First-principles data

With DFT-LDA, we obtain for an α-In2Se3-type monolayer of Al2Se3 in its polar form (the polar form is taken with its fourfold metal below and sixfold above, in an applied vertical field D/ε0, positive upward, atoms held fixed, steps are vacuum above minus below, without the applied field's own drop) (remark: not checked against measurements) a potential jump in a -2 V/nm applied perpendicular field of -3407.5 mV, a potential jump in a -1 V/nm applied perpendicular field of -2610.5 mV, a potential jump in a -0.4 V/nm applied perpendicular field of -2132.1 mV, a potential jump in a 0 V/nm applied perpendicular field of -1813.1 mV, a potential jump in a 0.4 V/nm applied perpendicular field of -1493.9 mV and a potential jump in a 1 V/nm applied perpendicular field of -1014.9 mV.